* zinc blende silicon carbide, Cd dopant on a Si site (Cd<sub>Si</sub>), charge +1, 3 unpaired electrons: PBEsol (partly with r2SCAN force constants) + T-matrix (remark: not checked against measurements; the defect's scattering is probably a little low; a charged defect's resonance can depend on the cell's size; leaves out scattering by the defect's spin or reorientation; from a small supercell, whose images affect the defect strongly; sensitive to a small gap between the defect's levels) lowest resonance frequency of phonon scattering from scattering phase shifts, sharp and broad resonances alike 3.7 THz